Computed values

| Crystal | Symmetry | Theory | V/N [Å³ per atom] |
|---|---|---|---|
| Pb<sub>5</sub>Zn<sub>2</sub>Se<sub>2</sub>Te<sub>5</sub> | R3m | MACE-MPA-0 (machine-learned potential) | 31.9 |